Calculated properties

## orthorhombic Ni2PdSi6 (space group No. 69)
LAK results
density of states N(E) averaged over approximately EF ± 0.4 eV: 0.274 states/eV per atom

## In3NPAs (space group Cm), (010) surface, 4.0 Å film
DFT-r2SCAN results
ionisation energy: 5.52 eV

## trigonal ordered W0.5Mo0.5N (space group No. 164), (10-10) facet, 7.3 Å film
DFT-PBEsol results
mean nearest-neighbor separation: 2.093 angstrom
film thickness (nucleus to nucleus): 6.214 angstrom
minimum interatomic distance: 2.065 angstrom

## GeSi3O8 (space group C2)
DFT-r2SCAN results
a: 7.053 angstrom
lattice parameter b: 7.044 angstrom
unit-cell edge length c: 6.922 angstrom
ρ: 2.751 g/cc
mean nearest-neighbor separation: 1.625 angstrom
average bond length from Ge to its 4 closest atoms: 1.735 angstrom

## NbW2MoSe8 (space group P-6m2), neutral Se-on-W antisite, 36-atom cell, from the pure elements
MACE-MPA-0 (machine-learned potential) results
remark: doubtful: it includes the strain energy of another functional's geometry
ΔEf: 3.92 eV

## PdAuSn8 (space group C222)
PET-MAD-S 1.6 (machine-learned potential) results
minimum optical phonon frequency ω_min at the Γ point (imaginary modes negative): 42.44 cm^-1

## cubic Mo3Fe (space group No. 225)
DFT-PBEsol results
density of states N(E) averaged over approximately EF ± 0.4 eV: 0.937 states/eV per atom
spin polarization near the Fermi level: 26.63 %
largest atomic spin magnetic moment: 1.924 μ_B
enthalpy of mixing ΔH_mix with respect to pure Im-3m molybdenum and Im-3m iron: 145.5 meV/atom

## tetragonal ordered Sn0.5Si0.5O2 (space group No. 113), (100) facet, 6.8 Å film
PBE+D3 results
conduction band minimum below the vacuum level: 5.85 eV